Simulation summary

* InGaZnO₄ [P2/m], interstitial silver (Agᵢ) diffusion, with its cations ordered, path: the lowest for long-range travel along one line, charge +1: r²SCAN (remark: a rival form or path lies close; not checked against measurements) lowest eigenvalue of the saddle-point elastic dipole tensor relative to the orientation-averaged ground state (positive for lattice expansion) -9.7 eV, ΔP2 (ΔP1 ≤ ΔP2 ≤ ΔP3), principal values of the saddle-point elastic dipole minus the orientation-averaged ground-state dipole, positive = expansive -3.6 eV, largest eigenvalue of ΔPij = Pij(saddle) − ⟨Pij(ground state)⟩ averaged over orientations (positive for lattice expansion) 3.9 eV